Calculated properties

At the PBEsol level, a neutral Zr-on-Y antisite in Y2ZrInO in P4/mmm (30-atom cell, from the pure elements) shows a defect formation energy of 0.50 eV. According to PBE0, Hg5Mg2Te7 in Cm, No. 8 has a calculated widest gap near the Fermi level of 0.943 eV and a calculated gap between filled and empty levels of 0.943 eV. At the r²SCAN level, neutral antisite Sn on the Ni sublattice (SnNi) in SnAlNi in F-43m, No. 216 (24-atom supercell) shows a density of states within about 0.4 eV of the Fermi level of 0.252 states/eV per atom. At the GAM level, In incorporated on the Al sublattice (InAl) in AlCo2Si2 in P-3m1, No. 164 (site fraction 1/9) shows a substitution energy of 2.13 eV.